| compound | symmetry | measured | functional | calculated E_g [eV] |
|---|---|---|---|---|
| KScO2 | R-3m | - | GW (G₀W₀@r²SCAN) | 6.29 |
| GeF3 | R-3 | - | r²SCAN | 4.80 |
| LiYMo2O8 | I-4 | - | r²SCAN+U | 3.62 |
| Li3LaS2I2 | R-3m | - | r²SCAN+rVV10 | 2.67 |
| Hg2BrF3 | P3m1 | - | HSE06 | 1.33 |
| LiSn | P4/mmm | LiSn (P2/m): band gap = 0 eV (metallic, no gap) | r²SCAN | 0.00 |
| BaGaSbO | R3m | - | HSE06 | 1.29 |
| ordered ScOI0.5Cl0.5 | P4mm | - | HSE06 | 3.08 |
| Cu8Zn15Te6 | P-4m2 | - | r²SCAN | 0.00 |
| Ag2IrCl6 | R-3 | - | vdW-DF3-opt2 | 0.00 |
| K2(ClF4)(HF2) | P4/mbm | - | HSE06 | 5.97 |
| Li3AuTe2 | Ibam | - | r²SCAN+rVV10 | 2.10 |